Computed values

Compound & Symmetry & Case & Theory & Remark & Total energy with respect to the P3m1 structure [meV/atom] \\
\hline
MgS & P63mc & started as P63mc & HSE06 hybrid DFT & doubtful: it includes the strain energy of another functional's geometry & -1.97 \\